First-principles data

We ran r2SCAN on r2SCAN+rVV10 geometries on a freestanding (100)-oriented brookite (Pbca) TiO<sub>2</sub> film 6 cation layers thick (top and bottom surfaces each with 1 additional O bonded as peroxide per 28 Å² in-plane cell, indices in the 9.2 × 5.4 × 5.1 Å basis) (remark: not checked against measurements; these methods wrongly put other TiO2 phases below rutile) and found that its E<sub>rel</sub> (refs. bulk P42/mnm rutile and free O<sub>2</sub>, 0 K) is 387.4 meV per cation and its ΔE<sub>bulk</sub> of the parent crystal vs. rutile (P42/mnm) is -28.7 meV per cation.